Calculated properties

gaseous Mg(EtCp)(OH)⁺, doublet, cation of: (ethylcyclopentadienyl)(hydroxo)magnesium by ωB97X-D3(BJ) -> shortest Mg-C distance (center to ligand) 2.393 Å, longest Mg-C distance (center to ligand) 2.475 Å, Mg-O distance 1.731 Å, EtCp-Mg-O angle 170 degrees
interstitial O near the interface of Hf0.5Zr0.5O2/SiO2 on Si(001), 0.1 Å into the Si from interface 4, the lower (001) face of Si against SiO2, bonded to 2 Si at charge 0, bonded to 2 Si at charge -2 by r²SCAN (remark: one site in one model; one charge is only metastable; the defect moves or rebonds away from this site; not converged with the cell's size; its depth differs with its charge; the same calculation in HSE06 missed its lab check) -> transition level above valence band of Si (0/-2) 1.72 eV, transition level above valence band of Si (-1/-2) 1.64 eV
Ca-substituted polar orthorhombic HfO<sub>2</sub> with Ca on 6.25% of cation sites and 3.12% of the O sites vacant to compensate it, film orientation (001), biaxial strain 0%, one Hf<sub>30</sub>Ca<sub>2</sub>O<sub>62</sub> SQS, switching path: uniform, via Pbcm, oxygen through the cation planes by LDA (remark: not checked against measurements) -> switching barrier 156.2 meV per formula unit, energy of the reversed state relative to the start, with the dopants left in place -0.1 meV per formula unit, spontaneous polarization (half the charge switched along c) 64.4 μC/cm²
α-cristobalite SiO<sub>2</sub>(101) surface with 4.9 single silanol groups/nm², reaction O-H* + O-AlMe2* → (O)2AlMe* + CH4 (later ligand exchange; following O-H* + AlMe3 → O-AlMe2* + CH4; the grafted Al is bonded to one O and one OH of the surface), simulation box cross-sectional area: 1.63 nm2 by transition-state theory on HSE06-D3(BJ)//r2SCAN+rVV10 with a CCSD(T) cluster correction (remark: r2SCAN+rVV10 missed its lab check on barriers) -> log10 of the rate constant of crossing the barrier in s⁻¹ (100 °C) 4.7, log10 of the rate constant of crossing the barrier in s⁻¹ (200 °C) 6.5, log10 of the rate constant of crossing the barrier in s⁻¹ (300 °C) 7.7, log10 of the rate constant of crossing the barrier in s⁻¹ (400 °C) 8.6
Al-N bond breaking by HCl(aq) in AlN modeled as an Al(OH)<sub>2</sub>(H<sub>2</sub>O)-NH<sub>2</sub> cluster, with 3 extra waters treated explicitly, 1 mol L⁻¹ preassembled etchant, metal first coordinates the incoming group by LC-ωPBE-D3(BJ)/SMD//B3LYP-D4 (remark: this method missed its lab check; the change with temperature is unreliable; the metal has fewer neighbors than in many solids, so may react far more easily than its film; the metal may hold too few waters; ωB97M-V's barriers on metals are below measured ones) -> log10 of the Eyring rate per bond in s⁻¹ (80 °C, 1 mol/L of preassociated etchant) 6.6
short-circuited Ir/o-Hf<sub>0.5</sub>Zr<sub>0.5</sub>O<sub>2</sub>/Ir heterostructure (polar Pca2_1 phase, all layers (111)-oriented), 6 cation planes thick, ordered alloy, fcc Ir strained to fit the film, abrupt single-domain model, polarization counted from cubic fluorite, with 1/2 F added for each outermost cation at its top interface, polarized away from the top interface, at the interface that the polarization points toward by r2SCAN+rVV10 (remark: not checked against measurements) -> distance from the film's outermost cations to the electrode's first plane 2.78 Å, buckling of the electrode's first plane 0.16 Å, Bader charge of the nearer half of the electrode -1.32 e/nm², mean Bader charge of the film's outermost O -1.24 e, greatest height of the film's O beyond its outermost cations 0.79 Å
hydroxylated h-La<sub>2</sub>O<sub>3</sub>(0001) with 10.0 OH nm⁻², surface O atom (bonded to 5 La; 3.3 Å below the adsorbate-free surface's top heavy atom; one of 2 alike) beside reacted H2S (split into SH (on La) and H (on O)), surface coverage 0.83 nm⁻² by r2SCAN ΔSCF on r2SCAN+rVV10 geometries (remark: its lab check passed, but had no case like this; one of several forms of this termination; the surface is metastable, as it has a lower form; other products may be lower; a little less sure, as it converged slowly) -> core-level O 1s binding energy (from the vacuum level of the adsorbate-free surface, calibrated to one measured line) 531.87 eV
SiHI2 adsorbed on Si-terminated Mo3Si(110) precovered with 7.4 Br per nm², 1.35 nm² cell by rev-vdW-DF2 (remark: the layer rearranges into a higher form than its reference, and a lower one may exist; an adsorbed state may be short-lived) -> net Bader charge on the adsorbate -0.13 e, work function change on adsorption 0.05 eV, highest harmonic wavenumber of the adsorbate 2110 cm-1
aqueous cleavage of the Si-C bond of SiF3-CH2SiH3 (a cluster model of SiC or SiCO) by HF with H3O⁺, with 3 extra water molecules treated explicitly, 1 mol L⁻¹ preassembled etchant, via an associative pathway by ωB97M-V/SMD//B3LYP-D4 (remark: this method missed its lab check) -> Gibbs energy of the reactant complex relative to the separated reactants (25 °C) 31.4 kJ/mol, Gibbs energy of the first transition state relative to the separated reactants (Si-F forms and H transfer, 25 °C) 48.3 kJ/mol, Gibbs energy of the intermediate relative to the separated reactants (adduct, 25 °C) 37.6 kJ/mol, Gibbs energy of the second transition state relative to the separated reactants (Si-C breaks and H transfer, 25 °C) 150.2 kJ/mol, Gibbs energy of the product complex relative to the separated reactants (25 °C) -41.4 kJ/mol
Ge (germanium), substitutional manganese, at the measured lattice, charge -1, spin 2, about Cs symmetry, nucleus: Ge with 4 Ge at 2.43 to 2.45 Å, 4.04 Å from the atom with the most spin by r2SCAN on HSE06 geometries (remark: the isotropic part lacks core polarization) -> isotropic ⁷³Ge hyperfine coupling a -4.23 MHz, axial ⁷³Ge hyperfine coupling b (A∥ = a + 2b) -0.20 MHz
reaction Cu(P(CH3)3)(Cp)* → Cu(Cp)* + P(CH3)3* on Al/Cu-terminated η2-CuAl(001) (axes b < c < a) by rev-vdW-DF2 (remark: this method puts whole depositions too far uphill) -> reaction energy (each species adsorbed separately) -0.53 eV
Si<sub>2</sub>Cl<sub>6</sub>* dissociation to 2 SiCl<sub>3</sub>* on the Co/Si termination of CoSi<sub>2</sub>(110) by rev-vdW-DF2 (remark: DFT didn't follow the whole path) -> Si-Si distance in the transition state (breaking bond) 2.40 Å, magnitude of the transition state's imaginary frequency (rigid slab) 22 cm-1, net Bader charge on the adsorbate in the transition state -0.32 e, zero-point correction to the forward barrier -0.02 eV
gaseous Zr(NMe2)4, name: tetrakis(dimethylamido)zirconium (TDMAZ) by binary-encounter-Bethe (BEB) theory on G0W0 levels//ωB97X-D3(BJ) (remark: not checked against measurements) -> peak total electron-impact ionization cross section 41.2 Å², electron energy at the peak of the ionization cross section 72 eV
GaN (gallium mononitride), nitrogen-site fluorine adjacent to gallium-site manganese, charge -1, spin 5/2, about C1 symmetry, nucleus: Ga with 3 N at 2.00 to 2.06 Å, 3.08 Å from the atom with the most spin by HSE (remark: the isotropic part lacks core polarization) -> principal ⁶⁹Ga hyperfine value (smallest in size) -7.58 MHz, principal ⁶⁹Ga hyperfine value (middle in size) -9.11 MHz, principal ⁶⁹Ga hyperfine value (largest in size) -9.78 MHz
WSe<sub>2</sub> in the monolayer limit, one impact of a neutral 25 eV Xe atom, normal incidence, impact line 0.51 Å from a top Se atom and 1.48 Å from a W atom 1.7 Å below the top, slab at 0 K, at peak force on the projectile by RPBE on r2SCAN geometries (remark: not checked against measurements; one trajectory, not a mean) -> potential energy (relative to the slab at rest and the projectile far away) 11.62 eV
CH<sub>3</sub>CH<sub>2</sub>I on CH<sub>2</sub>CHCH<sub>2</sub>/Rh(111) at a precoverage of 3.0 CH<sub>2</sub>CHCH<sub>2</sub>/nm², slab area 1.01 × 10⁻¹⁴ cm² per cell by RPBE//rev-vdW-DF2 (remark: the same calculation in rev-vdW-DF2 missed its lab check on clean surfaces) -> adsorption energy (negative if bound) 0.31 eV, change in adsorption energy from the clean surface (positive if weaker) 0.63 eV
clean AlN(10-10) surface, B atom (bonded to 3 F, and to N of the surface) of intact adsorbed BF3, surface coverage 1.08 nm⁻² by PBEsol ΔSCF on r2SCAN+rVV10 geometries (remark: not checked against measurements; at best metastable, as a reacted form is lower; a bond of the surface opens) -> core-level B 1s binding-energy shift (relative to B bonded to 3 F in gaseous BF3) -3.60 eV
hydroxylated m-HfO<sub>2</sub>(-111) with terminal and bridging OH coverages of 2.3 and 2.3 nm⁻², surface O atom (bonded to H and Hf, and to Si of the adsorbate; 0.2 Å above the adsorbate-free surface's top heavy atom) beside intact adsorbed SiCl2, surface coverage 0.76 nm⁻² by PBEsol ΔSCF on r2SCAN+rVV10 geometries (remark: its lab check passed, but had no case like this; at best metastable, as a reacted form is lower) -> core-level O 1s binding energy (from the vacuum level of the adsorbate-free surface, calibrated to one measured line) 537.48 eV, core-level O 1s binding-energy shift (relative to the substrate's own line) 2.14 eV
loss of H⁺ from the neutral complex [Sn(C<sub>2</sub>H<sub>3</sub>O<sub>2</sub>)(OH)<sub>3</sub>(H<sub>2</sub>O)<sub>2</sub>] to give [Sn(C<sub>2</sub>H<sub>3</sub>O<sub>2</sub>)(OH)<sub>4</sub>(H<sub>2</sub>O)]⁻ in water, ligand, in any protonation state: acetate by ωB97M-V/SMD//B3LYP-D4 with no outer waters and a literature proton hydration energy (remark: this method missed its lab check; the method's mean absolute error on like measurements is 4.1 log units) -> pKa at 25 °C 2.1, standard Gibbs energy of reaction at 25 °C 12.1 kJ/mol
aqueous Al-N scission with HCl as the etching species (AlCl2(H2O)-NH2 cluster for AlN), 3 additional explicit water molecules, 1 M preassociated etchant, incoming ligand binds to the metal first by PBE0-D3(BJ)/SMD//B3LYP-D4 (remark: this method missed its lab check; the change with temperature is unreliable; the metal has fewer neighbors than in many solids, so may react far more easily than its film; the metal may hold too few waters; ωB97M-V's barriers on metals are below measured ones) -> log10 of the Eyring rate per bond in s⁻¹ (80 °C, 1 mol/L of preassociated etchant) 0.4
amorphous indium-gallium oxide (1:1 In:Ga), O atom (bonded to 2 In and 1 Ga; 2.71 Å from the defect) at an O vacancy with one H 3.4 Å away (charge -1; as H on metal; the missing O was bonded to 3 In and 1 Ga; the metals nearest to the vacant site are In at 1.5 Å, In at 2.0 Å, Ga at 2.2 Å, In at 3.3 Å and Ga at 3.6 Å) by HSE06 on r2SCAN geometries (remark: such values missed their lab check; a learned potential made the glass; metals trap two of the electrons, and in HSE06 such forms are almost never as stable as charge +1) -> quadrupole coupling C_Q of ¹⁷O 4.14 MHz
clean Mo(110), one impact of a neutral 50 eV Ar atom, 0 K slab, normal-incidence trajectory whose line lies 0.87 Å from one Mo at the top and 0.84 Å from another Mo 2.1 Å under the top by r2SCAN molecular dynamics (remark: one trajectory, not a mean) -> kinetic energy of the reflected Ar 7.88 eV, share of its energy that the reflected Ar keeps 15.8 %, exit angle of the reflected Ar (from the normal) 13 degrees, scattering angle of the reflected Ar (from its incident direction) 167 degrees
splitting of adsorbed CH into adsorbed carbon and hydrogen atoms on the iridium (111) surface already carrying 9.7 oxygen atoms per square nanometer, slab area 1.03 × 10⁻¹⁴ cm² per cell by RPBE//rev-vdW-DF2 (remark: the layer rearranges into a higher form than its reference, and a lower one may exist; the barrier may be too high, as the path starts above the reactants' lowest state; the search may have missed a lower arrangement of the layer) -> activation barrier from the adsorbed reactant 1.75 eV, reverse activation barrier from the separately adsorbed products 0.09 eV
missing O atom with S added, near the boundary of amorphous HfO<sub>2</sub> on amorphous SiO<sub>2</sub>, z = 0.3 Å into amorphous HfO<sub>2</sub>, with z = 0 at interface 1 by HSE (remark: one site in one model) -> net spin moment (charge state +4) 0.00 μB, length of the S atom's shortest bond, to O (charge state +4) 1.459 Å, intrinsic atomic orbital (IAO) charge of the S atom (charge state +4) 1.01 e
amorphous gallium-zinc oxide (1:2 Ga:Zn), O atom (bonded to 1 Ga and 2 Zn; 2.80 Å from the defect) at interstitial H (charge -1; as H on metal; nearest metals Zn at 1.6 Å, Zn at 2.0 Å, Zn at 2.7 Å, Zn at 2.9 Å and Zn at 3.0 Å) by HSE06 on r2SCAN geometries (remark: such values missed their lab check; a learned potential made the glass; usually not the lowest form at this charge; includes a lasting rearrangement of the glass) -> quadrupole coupling C_Q of ¹⁷O 5.61 MHz
Si0.5Ge0.5(100)-(2×1), with one Cl on each dimer atom, etch step (*Si)GeCl3 + *Si-Cl → *Si-*Si + GeCl4(g), where the two that stay were already bonded before the step (GeCl4 leaving, with a neighbour's Cl; once the site has reacted with 2 HCl), at the Ge that starts bonded to Cl at 2.15, Cl at 2.15, Cl at 2.15 and Si at 2.43 Å, whose 2.43 Å bond breaks, 1.22 nm² cell by HSE06-D3(BJ)//r2SCAN+rVV10 (remark: includes the strain of a crowded layer; its k-points omit Γ, so the gap may be too wide; may include the relief of strain in an etched pit; one random arrangement of the alloy) -> calculated gap of the thin slab with its surface states (after the step, with any gaseous product gone) 1.51 eV, highest occupied level of the slab (after the step, with any gaseous product gone, relative to vacuum) -6.53 eV, lowest unoccupied level of the slab (after the step, with any gaseous product gone, relative to vacuum) -5.02 eV
TiN (titanium(III) nitride) (space group Fm-3m, no. 225), (153) surface plane, Ti-terminated (111) terraces with unreconstructed steps, runner-up edge termination in PBEsol at μ halfway between the pure-element limits, least-coordinated atom Ti with 2 neighbours, stoichiometric by RPBE on rescaled PBEsol geometries (remark: not checked against measurements) -> surface energy (chemical potentials midway between the pure elements' limits) 3.02 J/m2
Al<sub>3</sub>Sc on Al/Sc-terminated Al<sub>3</sub>Sc(111) (thermal ALD, dosing order: Sc(Me-amd)3, Al(CH<sub>3</sub>)<sub>3</sub>, H<sub>2</sub>), doses: 10 Pa for 2 s then 100 Pa for 10 s then 100 Pa for 10 s, with 5 s purges, Me-amd: N,N'-dimethylacetamidinate by a mean-field microkinetic model on r2SCAN+rVV10//rev-vdW-DF2 (worse than guessing on published processes) (remark: this model missed its lab check; the precursor already loosens a ligand as it lands; the model has no sink for the precursor's carbon, so any that stays limits growth; saturation is unsure, as dense layers rebuild the surface; the cycles deposit an excess of the co-reactant's metal, with solid AlN favoured; the co-reactant alone keeps depositing its own metal) -> net Sc growth per cycle (400 °C) 0.00 atoms/nm²
one H2 molecule on free-standing monolayer 1H-MoSe2 with a vacancy of one Mo and three of its Se neighbours (cut from the upper face) by RPBE-D3(0) on r2SCAN+rVV10 geometries (remark: r2SCAN+rVV10 missed its lab check on the few such cases measured; the defect has reconstructed, with an atom moved to another site; the molecule can also react with the sheet) -> adsorption energy (in its physisorption well on the upper side, negative if bound) -0.086 eV
TaSi2 (space group P6222), P trapped at a vacancy of Si, P next to 5 Ta and 7 Si by RPBE on rescaled r2SCAN geometries (remark: not checked against measurements) -> binding energy of interstitial P to the vacancy (positive if they attract, without zero-point energy) 5.72 eV, binding energy of interstitial P to the vacancy (positive if they attract, with zero-point energy from r2SCAN) 5.74 eV
SiC (space group F-43m), Ga on Si's site at the Si core of the 90° Shockley partial, Burgers vector 1/6⟨112⟩, line along ⟨110⟩, glide plane (111), core structure: glide set, with the double-period reconstruction, one defect per 12.3 Å of line by dielectric-dependent r2SCAN hybrid on r2SCAN geometries (remark: the same calculation in r2SCAN missed its lab check in Si) -> binding energy to the dislocation (positive if they attract, Fermi level at mid-gap, charge +1 at the core and -1 in the bulk) 1.01 eV
amorphous indium-zinc oxide (2:1 In:Zn), 19 O atoms (those within 4 Å of the defect) at an O vacancy with one H 3.7 Å away (charge -1; as H on metal; the missing O was bonded to 1 In and 2 Zn; the metals nearest to the vacant site are Zn at 1.7 Å, In at 1.8 Å, Zn at 1.8 Å, Zn at 3.0 Å and In at 3.4 Å) by r²SCAN (remark: not checked against measurements; a learned potential made the glass; it may ionize in a larger cell; metals trap two of the electrons, and in HSE06 such forms are almost never as stable as charge +1; without the cell's charged background, about 0.2 eV higher per unit of positive charge) -> mean initial-state O 1s binding-energy shift (relative to the same atoms without the defect) -0.01 eV